| crystal | space group | theory | volume [Å³/atom] |
|---|---|---|---|
| Ti2SrCaO6 | P4mm, tetragonal | SevenNet-0 (machine-learned potential) | 12 |